Calculated properties

When BaRu2Sb2 (space group I4/mmm, no. 139) is calculated with DFT (PBEsol), the energy of formation is -0.42 eV/atom.

When La2Mo2C3 (space group C2/m) (+3% biaxial strain in the (100) plane) is calculated with PBEsol+DMFT, the largest lasting moment of a d shell in the paramagnet is 0.098 μB, the largest instantaneous moment of a d shell is 1.740 μB and the mass enhancement of the quasiparticles is 1.065.

When NaNCO (space group Cm, no. 8) (keeping the AgNCO lattice) is calculated with HSE06 hybrid DFT (remark: doubtful), the hole mass (harmonic mean over directions) is 3.285 m_e.

We ran PET-OMat-S (machine-learned potential) on ZrNbGaC (space group P-6m2) and found that its shear modulus (Hill average) is 86.12 GPa, its Young's modulus (Hill average) is 214.4 GPa, its elastic constant C11 is 253.0 GPa, its elastic constant C12 is 80.13 GPa, its elastic constant C13 is 91.11 GPa and its elastic constant C33 is 229.2 GPa.

When Ba2InBi5 (space group I4mm, no. 107) is calculated with optPBE-vdW, the density of states within about 0.2 eV of the Fermi level is 0.599 states/eV per atom.

When Cd5HgSSe5 (space group P3m1) is calculated with DFT (PBEsol), the shear modulus (Hill average) is 14.90 GPa, the Young's modulus (Hill average) is 40.87 GPa, the elastic constant C11 is 74.01 GPa, the elastic constant C12 is 45.53 GPa and the elastic constant C13 is 38.56 GPa.

We ran rev-vdW-DF2 on Al3Mo2Cu (space group P4/mmm, no. 123) and found that its volume is 15.0 Å³/atom.

We ran PET-OMat-S (machine-learned potential) on TiMoCo3Ga3 (space group P-4m2, no. 115) and found that its bulk modulus is 163 GPa.

When Fe2SnSi (space group P4/mmm, no. 123) (keeping the Fe2GaSi lattice) is calculated with PBEsol+SOC, the density of states within about 0.2 eV of the Fermi level is 0.371 states/eV per atom.

We ran vdW-DF-cx on C3H9ClSn (space group P21/m, no. 11) (remark: doubtful) and found that its hole mass (harmonic mean over directions) is 3.193 m_e.

When InAsSTe2 (space group Imm2) is calculated with HSE06 hybrid DFT (remark: doubtful: it includes the strain energy of another functional's geometry), the energy of formation is 0.01 eV/atom.

We ran PBEsol+SOC on Fe3Al2Ge (space group P-3m1) and found that its density of states within about 0.2 eV of the Fermi level is 0.923 states/eV per atom, its largest spin moment on one atom is 0.406 μB and its largest orbital moment on one atom, in size is 0.021 μB.